First-principles data

Ti diffusion along the Σ5 (210)[001] symmetric tilt grain boundary in fcc Cu | DFT (r2SCAN) (remark: this method missed its lab check) | energy of Ti in the substitutional position above its ground-state configuration there: 0.00 eV | energy difference between the substitutional Ti–vacancy pair on Cu sites and the most stable state of Ti there: 0.01 eV | ΔE of the Ti interstitial or interstitialcy vs. the most stable Ti configuration there: 0.12 eV